{"formula": "anatase-type SnO2", "sg": "I41/amd", "xc": "rigid-ion Morse (force field)", "relative energy E_rel (reference: Pa-3 structure) [meV atom⁻¹]": -32.06}
{"formula": "cubic MgO2", "sg": "Fm-3m", "xc": "MACE-MPA-0 (machine-learned potential)", "relative energy E_rel (reference: Pa-3 structure) [meV atom⁻¹]": 560.4}
{"formula": "wurtzite AlAs", "xc": "PW91", "remark": "doubtful: it includes the strain energy of another functional's geometry", "relative energy E_rel (reference: Pa-3 structure) [meV atom⁻¹]": -149.2}